Simulation summary

[r2SCAN] Co4Al2CAs in P4mm: crystallographic density D_x = 6.79 g/cm^3, E_compound − E_competing phases = 346 meV/atom, cohesion energy = 4.55 eV atom⁻¹, D(E_F) = 0.37 per eV per atom
[r2SCAN] cubic Sn9Ni8Nb6 in F-43m: crystallographic density D_x = 8.13 g/cm^3, E_compound − E_competing phases = 20 meV/atom, cohesion energy = 4.83 eV atom⁻¹, D(E_F) = 0.27 per eV per atom
[r²SCAN+rVV10] monoclinic WNb3S8 in Pm: crystallographic density D_x = 5.10 g/cm^3, E_compound − E_competing phases = 34 meV/atom, cohesion energy = 5.56 eV atom⁻¹, D(E_F) = 0.28 per eV per atom
[r²SCAN+rVV10] orthorhombic copper indium diselenide in Pbam: crystallographic density D_x = 5.72 g/cm^3, E_compound − E_competing phases = 35 meV/atom, cohesion energy = 3.55 eV atom⁻¹; vs experiment: CuInSe2 (I-42d): cohesive energy = 3.239 eV per atom (mass spectrometry); CuInSe2 (chalcopyrite, I-42d): density = 5.77 g/cm³
[r²SCAN+rVV10] rhombohedral Sb7Te in R3m: crystallographic density D_x = 6.45 g/cm^3, E_compound − E_competing phases = 89 meV/atom, cohesion energy = 2.70 eV atom⁻¹, D(E_F) = 0.52 per eV per atom
[r2SCAN] monoclinic Mo4Nd2LiRbO16 in C2/c: crystallographic density D_x = 5.00 g/cm^3, E_compound − E_competing phases = -4 meV/atom
[PBEsol] orthorhombic Ag3Y3Ba2NaTe9 in Cmcm: crystallographic density D_x = 6.21 g/cm^3, E_compound − E_competing phases = 15 meV/atom, D(E_F) = 0.22 per eV per atom
[r2SCAN] LaYCuPO2 in P63mc: crystallographic density D_x = 5.92 g/cm^3, E_compound − E_competing phases = 21 meV/atom, cohesion energy = 6.07 eV atom⁻¹
[r2SCAN] Rh2HfIn in I4/mmm: crystallographic density D_x = 12.49 g/cm^3, E_compound − E_competing phases = -62 meV/atom, cohesion energy = 5.80 eV atom⁻¹, D(E_F) = 0.28 per eV per atom
[r²SCAN+U] ZnTiO3 in Imma: crystallographic density D_x = 4.81 g/cm^3, E_compound − E_competing phases = 10 meV/atom; vs experiment: ZnTiO3 (R-3): density = 5.12 g/cm³ (298 K)
[r²SCAN+rVV10] SrEr2Te4 in P2/m: crystallographic density D_x = 6.21 g/cm^3, E_compound − E_competing phases = 21 meV/atom
[r2SCAN] hexagonal ZnThAsN in P6_3mc: crystallographic density D_x = 8.30 g/cm^3, E_compound − E_competing phases = 19 meV/atom, cohesion energy = 5.07 eV atom⁻¹
[r2SCAN] ZnCrO4 in I-4: crystallographic density D_x = 2.66 g/cm^3, E_compound − E_competing phases = 62 meV/atom, cohesion energy = 4.43 eV atom⁻¹
[r2SCAN] monoclinic IrSiP3 in Pc: crystallographic density D_x = 6.52 g/cm^3, E_compound − E_competing phases = 73 meV/atom, cohesion energy = 4.96 eV atom⁻¹
[r2SCAN] hexagonal AgAsO3 in P6_322: crystallographic density D_x = 6.43 g/cm^3, E_compound − E_competing phases = -26 meV/atom, cohesion energy = 3.81 eV atom⁻¹
[r²SCAN+rVV10] orthorhombic CsSi3P2 in Fdd2: crystallographic density D_x = 3.18 g/cm^3, E_compound − E_competing phases = 32 meV/atom, cohesion energy = 4.05 eV atom⁻¹